We ran PBEsol on rescaled r²SCAN geometries on a free-standing 0.99 nm thick (110) film of CuAl2 [I4/mcm] (9 atomic layers, both faces Al-terminated and cut 1.35 Å above the next Al layer, with 4.9 O atoms/nm² adsorbed in an ordered layer on the top face, 300 K, current along [001]) (remark: not checked against measurements) and found that its ballistic conductance per unit width is 7.20 G₀/nm, its ballistic conductance per unit cross-sectional area is 0.563 ×10¹⁵ S/m², its ballistic conductance per area normalized to the bulk value is 0.492, its σ/σ_bulk in the constant relaxation time approximation with τ = τ_bulk is 0.295 and its ballistic conductance normalized to the clean-film value in the same crystallographic direction is 0.607. When the Mo(CO)2⁺ + NH3 + 2e⁻ channel in electron ionization of gas-phase Mo(CO)2(NH3) is calculated with B2GP-PLYP-D3(BJ)//ωB97X-D3(BJ) (remark: not checked against measurements; a ground state's spin is unsure), the E_th (thermochemical, 0 K) is 8.58 eV. We ran r2SCAN meta-GGA on the (-201) face of gallia [C2/m, #12] (β-gallia-type structure, axes b < c < a, β = 104°, 18.8 Å slab, relaxed in the 1×1 cell, a corrugated cut whose sides interlock by 0.03 Å, with Ga outermost on both sides, for the outermost O atom) and found that its out-of-plane displacement Δz from the bulk site (positive outward) is 0.27 Å, its magnitude of the lateral shift from the unrelaxed bulk position is 0.80 Å, its QTAIM atomic charge is -1.25 e and its shortest O-Ga interatomic distance is 1.797 Å. We ran HSE06-D3(BJ)//r²SCAN+rVV10 on the reaction Si-H* + SiMe3(NMe2) → Si-SiMe3* + HNMe2 (SiMe3(NMe2) = (dimethylamino)trimethylsilane) on Si0.5Ge0.5(100)-(2×1), with one H on each dimer atom (1.22 nm² cell) (remark: r2SCAN+rVV10 missed its lab check on barriers; one random arrangement of the alloy) and found that its energy barrier with respect to the adsorbed state is 1.14 eV and its transition-state level, with the zero of energy at the separated reactants is 0.55 eV. We ran r²SCAN ΔSCF on r²SCAN+rVV10 geometries on a surface Mo atom (bonded to 10 Mo, and to Zn of the adsorbate; level with the adsorbate-free surface's top heavy atom; one of 4 alike) beside the adsorbed product of the step ZnEt* → Zn* + Et* (earlier: ZnEt2 dissociates at its bond to Et) on bare Mo(110) (coverage 0.89 per nm²) (remark: its lab check passed, but had no case like this; the product may have lower forms) and found that its BE(Mo 3d5/2) relative to the Fermi edge with single-line experimental calibration is 227.58 eV, its Mo 3d5/2 binding energy shift relative to the substrate peak is -0.31 eV, its initial-state Mo 3d5/2 chemical shift referenced to the substrate signal is -0.22 eV and its Mo 3d5/2 core-level shift from the substrate line (final-state part only) is -0.09 eV. When an Y dopant on an Al site (YAl) in α-aluminium oxide (neutral defects at 1e20 cm⁻³) is calculated with r²SCAN + T-matrix and Boltzmann transport (remark: this method missed its lab check), the in-plane (⊥ c) lattice thermal conductivity at 300 K is 28.1 W m⁻¹ K⁻¹ and the phonon thermal conductivity parallel to the c-axis at T = 300 K is 28.3 W m⁻¹ K⁻¹. We ran ωB97M-V//ωB97X-D3(BJ) on the gas-phase dissociation Nb(vinyl)Cl4 → NbCl4 + C2H3 (remark: not checked against measurements) and found that its BDE(0 K) is 1.90 eV. When the recoil ejection of Cl from the surface of Cl-terminated Si(111) (one Cl per surface Si atom) (outermost Cl atom with 1 Cl-Si bond to the surface, 4.977 eV recoil along the outward surface normal, 1.15 nm² cell, 0 K, single trajectory) is calculated with r²SCAN molecular dynamics, the attractive force drawing Cl back to the surface after 10.26 fs is 2.83 eV/Å, the attractive force drawing Cl back to the surface after 23.04 fs is 2.37 eV/Å, the attractive force drawing Cl back to the surface after 39.39 fs is 1.81 eV/Å, the attractive force drawing Cl back to the surface after 57.44 fs is 0.96 eV/Å and the attractive force drawing Cl back to the surface after 85.27 fs is 0.29 eV/Å. We ran LAK on r²SCAN geometries on an O atom (bonded to 3 In; 2.88 Å from the defect) at interstitial H (charge -1; as a hydroxyl; nearest metals Zn at 2.5 Å, In at 2.8 Å, In at 2.8 Å, Ga at 3.0 Å and Ga at 3.1 Å) in amorphous In-Ga-Zn oxide (In:Ga:Zn = 4:1:1) (remark: such values missed their lab check; a learned potential made the glass; it may ionize in a larger cell; metals trap two of the electrons, and in HSE06 such forms are almost never as stable as charge +1) and found that its oxygen-17 quadrupolar coupling C_Q is 5.10 MHz. We ran r²SCAN (VASP) on Al-site Be at the (111) ISF in aluminum monophosphide [F-43m, #216] (defect charge of -1) (remark: not checked against measurements; uncertain by about 0.005 eV from the potential step across the fault) and found that its dopant segregation energy at the site closest to the fault plane, taken from the side of the polar fault with the lower dopant energy, negative values meaning segregation is favored is 0.053 eV and its dopant segregation energy at the most favorable site near the fault, taken from the side of the polar fault with the lower dopant energy, negative values meaning segregation is favored is 0.000 eV. When the Σ99 (557)[1-10] symmetric tilt grain boundary in rock-salt TiN is calculated with LAK + Landauer transport (remark: the same calculation in r2SCAN missed its lab check on pure metals' clean boundaries), the resistance-area product is 1.01 fΩ m², the mean electron reflection probability is 56.9 % and the Landauer G/A is 0.5658 ×10¹⁵ S/m². We ran r2SCAN meta-GGA on a Ga atom (bonded to 4 O; to 5 O without the defect; 2.61 Å from the defect) at interstitial H (charge -1; as a hydroxyl; nearest metals Ga at 2.5 Å, Ga at 2.6 Å, Ga at 2.6 Å, In at 2.7 Å and Ga at 3.4 Å) in amorphous In-Ga-Zn oxide (In:Ga:Zn = 1:2:1) (remark: not checked against measurements; a learned potential made the glass; metals trap two of the electrons, and in HSE06 such forms are almost never as stable as charge +1; includes a lasting rearrangement of the glass; without the cell's charged background, about 0.2 eV higher per unit of positive charge; with the core hole its sign may differ) and found that its initial-state Ga 1s binding energy relative to the average for gallium in the defect-free film is -0.14 eV and its change in the atom's initial-state Ga 1s binding energy on introducing the defect is 0.16 eV. We ran ωB97X-D3(BJ) on gaseous OsO4 (name: osmium tetroxide) and found that its vibrational zero-point energy is 0.371 eV, its lowest vibrational frequency in the harmonic approximation is 351 cm-1 and its largest harmonic wavenumber is 1086 cm-1. We ran r²SCAN+rVV10 on vacancy-compensated Mg-doped Pca2₁ ZrO2, Mg on 9.38% of cation sites and vacancies on 4.69% of O sites (zero pressure, single Zr29Mg3O61 SQS realization, lowest switching path found with all atoms free to move independently, 32 f.u.) (remark: a more distorted form of the stress-free polar phase is lower) and found that its volume per cation site at the transition state is 33.62 Å3 and its computed electronic band gap (at the transition state) is 4.0 eV. When the gas-phase dissociation SeH(SH) → Se(SH) + H is calculated with B2GP-PLYP-D3(BJ)//ωB97X-D3(BJ) (remark: not checked against measurements), the BDE(0 K) is 2.74 eV. When the B20 CoSi(001) / 7 atomic planes of Ti-terminated rock-salt TiN(111) / B20 CoSi(001) junction (bottom-to-top order, 5:12:5 commensurate interface supercell (surface cells per layer), max. strain 2.4%, layer-to-layer twist of close-packed rows 7°, then 7°) is calculated with PBEsol + Landauer transport (remark: the same calculation in r2SCAN missed its lab check on sharp joins of pure metals; an idealized interface; may not be converged; sensitive to the cell, as the crystal has few channels; its magnetic state is unsure), the resistance-area product is 44.6 fΩ m², the mean electron reflection probability is 76.5 % and the Landauer G/A is 0.01716 ×10¹⁵ S/m². We ran r²SCAN+rVV10 on the reaction B-O + H2O → B-OH + H-O of one molecule with one B-O bond in Si30B8O72 model of borosilicate glass with four B for every 15 Si (TS for a single representative bond with d(B–O) = 1.36 Å, ∠B–O–Si = 150°, attacked B bonded to 3 O, leaving O to 1 B + 1 Si) (remark: the glass is a bond-switching model) and found that its imaginary normal-mode frequency with the remainder of the glass matrix immobilized is 1039 cm-1, its distance between the attacked B and the leaving O is 1.65 Å, its r(B_attacked–O_molecule) is 1.52 Å, its interatomic distance between the reacting molecule's O and the migrating H is 1.28 Å and its d(O_leaving–H_transferred) is 1.17 Å. When a Cl atom (bonded to 3 Ru of the surface) of reacted BCl3 (split into BCl2 (on O and Ru) and Cl (on Ru)) on Ru(0001) slab with an ordered (2×2) overlayer of O adatoms in threefold hcp positions (¼ monolayer) (at a coverage of 0.99/nm²) is calculated with r²SCAN ΔSCF on r²SCAN+rVV10 geometries (remark: its lab check passed, but had no case like this; other products may be lower), the BE(Cl 2p3/2) relative to the Fermi edge with single-line experimental calibration is 198.77 eV. We ran LAK on r²SCAN geometries on an O atom (bonded to 1 In, 1 Ga and 1 Zn at 1.89 to 2.05 Å) in amorphous oxide with a metal composition of In:Ga:Zn = 2:2:1 (pristine, quenched model 8) (remark: such values missed their lab check; a learned potential made the glass) and found that its oxygen-17 quadrupolar coupling C_Q is 4.01 MHz. When a C atom (in C6H18HfN3; bonded to 2 H, N and C; one of 2 alike) of the adsorbed product of the step N-Hf(NEtMe)3* + NH3 → N-Hf(NH2)(NEtMe)2* + HNEtMe (earlier: Hf(NEtMe)4 binds at N-H and loses NEtMe as HNEtMe) on NH2/NH-terminated β-Si3N4(0001) with 6.0 NH2 nm⁻² and 6.0 NH nm⁻² (at a coverage of 0.67/nm²) is calculated with r²SCAN ΔSCF on r²SCAN+rVV10 geometries (remark: not checked against measurements; the product may have lower forms), the ΔBE(C 1s) vs. gas-phase TEMAHf (reference C bonded to 2 H, N and C) is -1.66 eV, the initial-state part of the C 1s shift (relative to C bonded to 2 H, N and C in gaseous Hf(NEtMe)4) is -0.83 eV and the final-state (screening) part of the C 1s shift (relative to C bonded to 2 H, N and C in gaseous Hf(NEtMe)4) is -0.83 eV. We ran r²SCAN ΔSCF on a vacancy of In next to a vacancy of O in InGaZnO4 [P2/m] (Ga and Zn ordered in rows, charge -1, on the O site with 1 Zn at 1.98 Å and 3 In at 2.15 to 2.17 Å and the In site with 6 O at 2.15 to 2.21 Å, atom: O with 1 Zn at 1.88 Å and 2 In at 2.06 Å, 2.4 Å from the defect) (remark: such values missed their lab check) and found that its O 1s BE shift referenced to the same crystallographic site in the pristine host is -1.41 eV, its ΔE_B(O 1s) relative to the perfect-crystal O site average is -1.65 eV, its initial-state component of the oxygen 1s XPS chemical shift, referenced to the same crystallographic site in the defect-free host is -1.54 eV and its final-state contribution to the O 1s core-level shift relative to the same site in the perfect crystal is 0.13 eV. We ran harmonic transition-state theory on RPBE//rev-vdW-DF2 on cleavage of chlorine from surface-bound CH3Cl, with CH3 and Cl both staying adsorbed, on NbSi2(10-12) terminated by silicon and found that its log10 of the backward rate constant in site⁻¹ s⁻¹ at 300 °C and unit coverages is -6.8 and its log10 of the reaction probability per incident gas molecule at 300 °C is -9.1. We ran r²SCAN+rVV10 on the reaction O-H* + Ta(NtBu)(NMe2)3 → O-Ta(NHtBu)(NMe2)3* (Ta(NtBu)(NMe2)3 = (tert-butylimido)tris(dimethylamido)tantalum) on methylated amorphous SiO2 with 2.8 Si-CH3/nm² and 1.4 OH/nm² (model of SiOCH) (in-plane cell area 1.45 nm²) (remark: not checked against measurements; one patch of a glass that a learned potential made; the slab may have a lower form) and found that its reaction energy with the products still adsorbed, referenced to the separated reactants is -2.04 eV. We ran HSE06-D3//r²SCAN+rVV10 on tricarbonyl(2,3-dimethylbutadiene)ruthenium adsorbed on 4H-SiC(0001), with one OH on each top Si atom (coverage 1.02 per nm², intact) (remark: not checked against measurements; an idealized termination) and found that its E_slab+ads − E_slab − E_ads,free is -0.63 eV.